Calculated properties

Compound & Symmetry & Case & Theory & Result & experiment \\
\hline
NbNiSi$_4$ & F222, No. 22 & pressure: 6 GPa & GGA-PBE & length of lattice vector a 4.559 Å; length of lattice vector b 7.949 Å; c 8.860 Å; ρ$_{calc}$ 5.459 g cm⁻³; mean distance to the closest neighbouring atom 2.572 Å; min. Si–1NN distance 2.565 Å & - \\
ZrMn$_6$Al$_3$As$_3$ & P$\bar{6}$m2, No. 187 & under biaxial strain of +3% in the (0001) plane & GGA-PBEsol & length of lattice vector a 5.148 Å; c 8.180 Å; ρ$_{calc}$ 6.426 g cm⁻³; mean distance to the closest neighbouring atom 2.548 Å; min. As–1NN distance 2.502 Å; longest As–X distance (X = first-shell neighbor) 2.814 Å & - \\
YHg & Pm-3m & - & r²SCAN & length of lattice vector a 3.706 Å; ρ$_{calc}$ 9.442 g cm⁻³; mean distance to the closest neighbouring atom 3.210 Å; min. Y–1NN distance 3.210 Å; longest Y–X distance (X = first-shell neighbor) 3.210 Å & a = 3.677 Å (CsCl type) \\
MoWO$_6$ & P4mm, No. 99 & -1.2% [110] uniaxial strain & GGA-PBE & length of lattice vector a 5.296 Å; c 4.106 Å; ρ$_{calc}$ 5.419 g cm⁻³; min. O–1NN distance 1.711 Å; avg. transverse strain ε$_T$ 0.440 % & - \\
CuGaSSe & P3m1, No. 156 & - & GGA-PBE & length of lattice vector a 3.937 Å; c 6.412 Å; ρ$_{calc}$ 4.712 g cm⁻³; mean distance to the closest neighbouring atom 2.355 Å; min. Ga–1NN distance 2.386 Å; longest Ga–X distance (X = first-shell neighbor) 2.472 Å & - \\
Hf$_2$WTiO$_8$ & Cmm2, No. 35 & -1.2% [001] uniaxial strain & GGA-PBEsol & length of lattice vector a 6.698 Å; length of lattice vector b 6.783 Å; c 6.113 Å; ρ$_{calc}$ 8.569 g cm⁻³; mean distance to the closest neighbouring atom 1.995 Å; min. Hf–1NN distance 2.045 Å & - \\
hexagonal GeSb$_4$Te$_7$ & P$\bar{3}$m1, No. 164 & under biaxial strain of -2.4% in the (0001) plane & rVV10 & length of lattice vector a 4.273 Å; c 24.56 Å; ρ$_{calc}$ 6.212 g cm⁻³; mean distance to the closest neighbouring atom 3.045 Å; min. Ge–1NN distance 3.024 Å; longest Ge–X distance (X = first-shell neighbor) 3.024 Å & unstrained GeSb4Te7 (hexagonal, P-3m1): a = 4.21, c = 23.65 Å; unstrained GeSb4Te7 (trigonal, P-3m1): density = 6.503 g/cm³ (calculated from lattice parameters) \\
Cd$_5$SeTe$_4$ & I$\bar{4}$, No. 82 & - & GGA-PBEsol & length of lattice vector a 10.10 Å; c 6.389 Å; ρ$_{calc}$ 5.866 g cm⁻³; mean distance to the closest neighbouring atom 2.720 Å; min. Te–1NN distance 2.793 Å; longest Te–X distance (X = first-shell neighbor) 2.804 Å & - \\
Sc$_3$InN$_4$ & C2/m, No. 12 & under biaxial strain of +2.25% in the (001) plane & GGA-PBE & length of lattice vector a 10.92 Å; length of lattice vector b 3.312 Å; c 5.530 Å; ρ$_{calc}$ 5.168 g cm⁻³; mean distance to the closest neighbouring atom 2.238 Å; min. N–1NN distance 2.207 Å & - \\
h-BN & - & - & rev-vdW-DF2 & length of lattice vector a 2.513 Å; c 6.576 Å; ρ$_{calc}$ 2.292 g cm⁻³; mean distance to the closest neighbouring atom 1.451 Å & a = 2.51, c = 6.69 Å (hexagonal, graphite-like (B12)), density = 2.25 g/cm³ (layered, graphite-like) \\
ZrTiMoC & P$\bar{6}$m2, No. 187 & - & GGA-PBEsol & length of lattice vector a 3.044 Å; c 14.50 Å; ρ$_{calc}$ 7.055 g cm⁻³; mean distance to the closest neighbouring atom 2.346 Å & - \\
Li2CoNiO4 & Imma & - & PBE+U & length of lattice vector a 5.694 Å; length of lattice vector b 5.746 Å; c 8.230 Å & - \\